Neutral antisite Te on the As sublattice in Sr$_4$As$_2$Te [I4$_1$/amd, No. 141] (28 atoms per supercell, pure elements as reference) was studied in HSE06 (remark: doubtful: it includes the strain energy of another functional's geometry), where its defect formation energy equals -0.15 eV.
Within DD-r2SCANH, K$_3$Cd$_3$OCl$_8$ [P1, No. 1] (pair in the middle configuration) (remark: doubtful) is found to have a calculated widest band gap in the vicinity of the Fermi level of 4.361 eV.
The (0 1 0) surface plane of barium scandium gold selenide (BaScAuSe$_3$) [P2$_1$/m, No. 11] (slab thickness = 6.1 Å) was studied in LDA, where its calculated bandgap equals 0.90 eV.
Within PET-OMat-S (machine-learned potential), the Ag-In compound Ag$_7$In$_3$ [C2/m, No. 12] is found to have an atomic volume of 19.4 Å3/atom.